Simulation summary

HSE06+SOC gives hole-type charge carriers in TiCuAgTe₃ (C2/m) a thermopower at 900 K for a doping level of 1e+18 cm⁻³ of 75 μV/K, a thermopower at 900 K for a doping level of 1e+19 cm⁻³ of 171 μV/K, a thermopower at 900 K for a doping level of 1e+20 cm⁻³ of 252 μV/K and a thermopower at 900 K for a doping level of 1e+21 cm⁻³ of 101 μV/K.
r²SCAN+SOC predicts that hole-type charge carriers in silver selenate (Fddd) (remark: The undoped crystal's own electrons and holes change the coefficient by 10 μV/K or more up to 10¹⁸ per cm³ at 600 K and up to 10¹⁹ at 900 K, and the second set's often at heavier doping and lower temperature too. Those values, of which some even have their sign reversed, hang on the gap, and on giving electrons and holes the same relaxation time. r2SCAN usually makes a gap too narrow. HSE06 gives these bands a gap of 2.16 eV) has a thermopower at 900 K for a doping level of 1e+18 cm⁻³ of -383 μV/K, a thermopower at 900 K for a doping level of 1e+19 cm⁻³ of 406 μV/K, a thermopower at 900 K for a doping level of 1e+20 cm⁻³ of 452 μV/K and a thermopower at 900 K for a doping level of 1e+21 cm⁻³ of 257 μV/K.
r²SCAN+SOC predicts that n-type carriers in Nb₃HfO₆ (R-3) (remark: The undoped crystal's own electrons and holes change the coefficient by 10 μV/K or more up to 10¹⁸ per cm³ at 900 K, and the second set's often at heavier doping and lower temperature too. Those values hang on the gap, and on giving electrons and holes the same relaxation time. r2SCAN usually makes a gap too narrow. HSE06 gives these bands a gap of 2.00 eV; The electrons are so heavy that they may hop rather than move in bands, which the calculation assumes) has a thermopower at 900 K for a doping level of 1e+18 cm⁻³ of -409 μV/K, a thermopower at 900 K for a doping level of 1e+19 cm⁻³ of -567 μV/K, a thermopower at 900 K for a doping level of 1e+20 cm⁻³ of -374 μV/K and a thermopower at 900 K for a doping level of 1e+21 cm⁻³ of -165 μV/K.
HSE06+SOC predicts that n-type carriers in lithium orthoniobate (P2/c) has a thermopower at 900 K for a doping level of 1e+18 cm⁻³ of -796 μV/K, a thermopower at 900 K for a doping level of 1e+19 cm⁻³ of -598 μV/K, a thermopower at 900 K for a doping level of 1e+20 cm⁻³ of -400 μV/K and a thermopower at 900 K for a doping level of 1e+21 cm⁻³ of -210 μV/K.
r²SCAN+SOC gives n-type carriers in GaInZn₃O₆ (R3m) a thermopower at 900 K for a doping level of 1e+18 cm⁻³ of -448 μV/K, a thermopower at 900 K for a doping level of 1e+19 cm⁻³ of -255 μV/K and a thermopower at 900 K for a doping level of 1e+20 cm⁻³ of -97 μV/K.
HSE06+SOC gives n-type carriers in gallium nitride a thermopower at 900 K for a doping level of 1e+18 cm⁻³ of -435 μV/K, a thermopower at 900 K for a doping level of 1e+19 cm⁻³ of -243 μV/K and a thermopower at 900 K for a doping level of 1e+20 cm⁻³ of -89 μV/K.
HSE06+SOC predicts that holes in BiInS2 (C2/m) has a thermopower at 900 K for a doping level of 1e+18 cm⁻³ of 23 μV/K, a thermopower at 900 K for a doping level of 1e+19 cm⁻³ of 24 μV/K, a thermopower at 900 K for a doping level of 1e+20 cm⁻³ of 35 μV/K and a thermopower at 900 K for a doping level of 1e+21 cm⁻³ of 22 μV/K.
HSE06+SOC gives holes in ZnTe (P6422) a thermopower at 900 K for a doping level of 1e+18 cm⁻³ of 571 μV/K, a thermopower at 900 K for a doping level of 1e+19 cm⁻³ of 374 μV/K, a thermopower at 900 K for a doping level of 1e+20 cm⁻³ of 187 μV/K and a thermopower at 900 K for a doping level of 1e+21 cm⁻³ of 56 μV/K.